At the vdW-DF2 level, a neutral missing tungsten atom (v(W)) in WTiS2Te2 (P-6m2) (24-atom cell) (remark: doubtful) shows a N(E) within ~0.4 eV of E_F of 0.885 states/eV per atom and a cell spin magnetic moment of 0.068 μ_B.
According to r²SCAN, germanium incorporated on the antimony sublattice (Ge(Sb)) in LiZnSb (Pmmn) (under +0.5% of biaxial strain in the (100) plane, 25% Ge) has a N(E) within ~0.4 eV of E_F of 0.188 states/eV per atom.
At the PBEsol level, a neutral missing tungsten atom (v(W)) in WMo3N4 (P-6m2) (32-atom cell) shows a N(E) within ~0.4 eV of E_F of 0.366 states/eV per atom.
According to PBEsol, a neutral Th-on-Y antisite in YTh3 (Pm-3m) (32-atom cell) has a N(E) within ~0.4 eV of E_F of 1.571 states/eV per atom.
At the PBE+D4 level, a neutral N interstitial in GaAl5N3As3 (P3m1) (48-atom cell) shows a N(E) within ~0.4 eV of E_F of 0.143 states/eV per atom.
According to r2SCAN+SOC, Al substituting for Ge (site 3 of 3) in Ni4SiGe3 (Pm) (16.7% Al) has a N(E) within ~0.4 eV of E_F of 0.281 states/eV per atom.
According to LDA, Co5O8 (F-43m) (remark: doubtful) has a N(E) within ~0.4 eV of E_F of 0.716 states/eV per atom and a spin polarisation near the Fermi level of -43.15 %.
According to PBE+D3(BJ), MoVS4 (P-3m1) has a N(E) within ~0.4 eV of E_F of 0.275 states/eV per atom, a spin polarisation near the Fermi level of -18.01 % and a maximum local spin moment of 0.716 μ_B.
According to PBEsol, a 2D sheet of FeNiCr2O8 has a N(E) within ~0.4 eV of E_F of 0.657 states/eV per atom, a spin polarisation near the Fermi level of 19.11 % and a mixing enthalpy ΔH_mix with respect to NiCrO4 and FeCrO4 in the same 2D structure of -7.039 meV atom⁻¹.
According to PBEsol, SrLiAl (P63/mmc) (remark: doubtful) has a N(E) within ~0.4 eV of E_F of 0.717 states/eV per atom.
According to LDA, a neutral missing selenium atom (v(Se)) in In2GaTe2Se (P3m1) (24-atom cell) has a N(E) within ~0.4 eV of E_F of 0.360 states/eV per atom.
According to optB88-vdW, ScAl2As3 (P-6m2) has a N(E) within ~0.4 eV of E_F of 0.283 states/eV per atom.
According to MS2, a neutral missing indium atom (v(In)) in Heusler LiAg2In (32-atom cell) has a N(E) within ~0.4 eV of E_F of 0.287 states/eV per atom.
According to PW91, vanadium incorporated on the titanium sublattice in Hf2TiC3 (P2/m) (1 in 4) has a N(E) within ~0.4 eV of E_F of 0.196 states/eV per atom.
According to PBEsol, zinc incorporated on the aluminum sublattice (Zn(Al)) (next to 8 Al and 4 Nb) in TiNbAl6 (P4/mmm) (1 in 24) has a N(E) within ~0.4 eV of E_F of 0.358 states/eV per atom.
According to PBE, a neutral missing germanium atom (v(Ge)) (site 6 of 6) in Ge3C (P3m1) (32-atom cell) has a N(E) within ~0.4 eV of E_F of 0.185 states/eV per atom.